First-principles data

YH2 on top of SiGe (110); r2SCAN meta-GGA; energy per unit interface area 0.36 J m⁻²
cubic PbSe (100)/pyrite-type RuTe2 (100); r2SCAN+rVV10; ideal work of separation (W_sep) 0.85 J m⁻²; shortest nearest-neighbour distance across the interface 2.61 Å; interfacial dipole -0.84 eV